Within r²SCAN, Y4Po3Te (space group Pm-3m) (remark: doubtful: the cell and its end members may not have kept one structure) is found to have an energy relative to the composition-weighted average of YPo and YTe in their Fm-3m forms of 7.374 meV/atom.